DFT results

Task: estimate the HSE06 hybrid DFT result for ScCrO₄ (I4₁/amd) (input cell in Fddd, No. 70).
Answer: net spin moment 0.17 μ_B/atom